Computed values

1. monoclinic Hf2TiPtS8 (P2/m, No. 10): vdW-DF-cx computed band-gap energy 0.49 eV